Task: estimate the HSE06+D3 result for C3S2 (space group Cmce).
Answer: longest S bond length in the first coordination shell 1.542 Å

Task: estimate the r²SCAN result for PbGe₂SSe₂ (space group Imm2) (at 6 GPa).
Answer: longest S bond length in the first coordination shell 2.808 Å and volumetric change -11.59 %

Task: estimate the HSE06+D3 result for HfS₃ (space group P2₁/m) (+1.5% uniaxial strain along [100]).
Answer: longest S bond length in the first coordination shell 2.724 Å and average strain perpendicular to the loading direction -0.211 %

Q: What does r²SCAN give for CsGeTaS₅ (space group P1̄) (at 2 GPa)?
A: The longest S bond length in the first coordination shell is 2.553 Å and the volumetric change is -9.993 %.

Task: estimate the HSE06 result for CdHg₃Mg₄S₂Se₆ (space group Cm) (-1% uniaxial strain along [010]).
Answer: longest S bond length in the first coordination shell 2.591 Å and average strain perpendicular to the loading direction 0.345 %

Task: estimate the HSE06+D3 result for C₆Al₂Cl₁₀N₂S₄ (space group P1̄) (+2% uniaxial strain along [001]).
Answer: longest S bond length in the first coordination shell 1.704 Å

Q: What does r²SCAN give for RbCr₅S₈ (space group C2/m) (+1.5% biaxial strain in the (001) plane)?
A: The longest S bond length in the first coordination shell is 2.551 Å and the (001) out-of-plane strain is -0.979 %.

Task: estimate the r2SCAN+D3(BJ) result for S₈O (space group Pca2₁) (at 6 GPa).
Answer: longest S bond length in the first coordination shell 2.187 Å and volumetric change -20.80 %

Task: estimate the r²SCAN result for Cd₅BeS₃Te₃ (space group Cm) (-3.6% biaxial strain in the (001) plane).
Answer: longest S bond length in the first coordination shell 2.573 Å and (001) out-of-plane strain 4.130 %

Task: estimate the r2SCAN+D3(BJ) result for C18H14N2S4 (space group P21/c) (-1% biaxial strain in the (100) plane).
Answer: longest S bond length in the first coordination shell 1.742 Å

Q: What does r2SCAN+rVV10 give for C₂H₈N₆NiS₂ (space group P2₁/c) (at 2 GPa)?
A: The longest S bond length in the first coordination shell is 1.760 Å and the volumetric change is -7.399 %.

Q: What does HSE06 give for SnBi4S7 (space group Cm) (-4.5% uniaxial strain along [100])?
A: The longest S bond length in the first coordination shell is 3.239 Å and the average strain perpendicular to the loading direction is 1.382 %.